With DD-PBE0 on HSE06 geometries, we obtain for Ge_{N} in β-silicon nitride (charge +2, spin 1/2, on the N site with 3 Si at a mean 1.73 Å, about C1 symmetry, nucleus: N with 3 Si at 1.71 to 1.74 Å, 2.95 Å from the atom with the most spin) (remark: this charge is never the stable one) an isotropic ¹⁴N hyperfine coupling a of 12.8 MHz, an axial ¹⁴N hyperfine coupling b (A∥ = a + 2b) of 3.95 MHz, a quadrupole coupling eQVzz/h of ¹⁴N of -1.77 MHz and a net spin on the atom (in its Voronoi cell) of 0.074 electrons.